Calculated properties

## orthorhombic MgCu2SiS4 in Pmn21, No. 31, vacant S site, site 2a: 0 0.36 0.89
r²SCAN with HSE06 band edges results
remark: further charges may be stable
PL FWHM (300 K, electron capture, initial charge +2): 0.36 eV

## monoclinic Ag2SiTe3 in Cc, No. 9, vacant Te site, site 4a: 0.39 0.42 0.11
r²SCAN+rVV10 with HSE06 band edges results
PL band width W(300 K) for hole capture by the -1 state: 0.20 eV

## BaSc2Te4 in Pnma, interstitial Sc
r²SCAN+rVV10 with HSE06 band edges results
remark: further charges may be stable
PL FWHM (300 K, electron capture, initial charge +3): 0.26 eV

## monoclinic Be2MgS3 in Cc, No. 9, Ni incorporated on the Mg sublattice
r²SCAN with HSE06 band edges results
PL band width W(300 K) for hole capture by the -1 state: 0.35 eV

## cubic SnTe3O8 in Ia-3, No. 206, Er incorporated on the Te sublattice
r²SCAN with HSE06 band edges results
remark: further charges may be stable
PL FWHM (300 K, electron capture, initial charge 0): 0.70 eV

## CdSiSb2 in I-42d, Pm on Cd's site
r²SCAN+rVV10 with HSE06 band edges results
remark: further charges may be stable
PL band width W(300 K) for hole capture by the -1 state: 0.25 eV

## rhombohedral GaInZnO4 in R3m, No. 160, Ag incorporated on the In sublattice
DD-RSH-CAM results
PL band width W(300 K) for hole capture by the -1 state: 0.56 eV

## monoclinic Ga2Y4O9 in P21/c, No. 14, vacant Ga site, at (0.09, 0.67, 0.39) on a 4e lattice site
r²SCAN with HSE06 band edges results
remark: further charges may be stable
PL FWHM (300 K, electron capture, initial charge -2): 0.71 eV

## monoclinic Al6NaRb2F21 in C2, No. 5, vacant F site, Wyck. 4c, x/a = 0.14, y/b = 0.72, z/c = 0.12
r²SCAN with HSE06 band edges results
remark: By its imaginary polar vibration the perfect crystal would distort at 0 K, and these numbers are for the undistorted form
PL band width W(300 K) for hole capture by the 0 state: 0.98 eV

## ceria (CeO2), vacant O site
DD-RSH-CAM results
remark: further charges may be stable
PL band width W(300 K) for hole capture by the +1 state: 0.69 eV

## wolframite-type NbInO4, In-on-Nb antisite defect
r²SCAN with HSE06 band edges results
PL FWHM (300 K, electron capture, initial charge -1): 0.60 eV

## CaGeO3 wollastonite in P-1, No. 2, Sb incorporated on the Ge sublattice, on the 2i (0.23, 0.11, 0.32) site
HSE06 results
PL band width W(300 K) for hole capture by the 0 state: 0.84 eV

## B3 MgSe, Zn incorporated on the Mg sublattice
r²SCAN+rVV10 with HSE06 band edges results
PL FWHM (300 K, electron capture, initial charge +1): 0.40 eV

## tetragonal SnMg2GeP4 in I-4, No. 82, vanadium incorporated on the Sn sublattice
r²SCAN with HSE06 band edges results
PL band width W(300 K) for hole capture by the -1 state: 0.23 eV

## tetragonal CuLaOSe in P4/nmm, No. 129, vacant Se site
r²SCAN with HSE06 band edges results
remark: further charges may be stable
PL band width W(300 K) for hole capture by the -2 state: 0.35 eV

## orthorhombic ThBa3Se5S2 in Imm2, No. 44, P incorporated on the S sublattice
r²SCAN+rVV10 with HSE06 band edges results
PL FWHM (300 K, electron capture, initial charge 0): 0.38 eV